1. Ge2Th3 (P4/mbm), (001) plane strained biaxially by -2.25%, remaining dimensions unchanged: PET-OMat-S (machine-learned potential) elastic strain energy 17.21 meV per atom, average of the two in-plane principal stresses (tension taken as positive) -4.772 GPa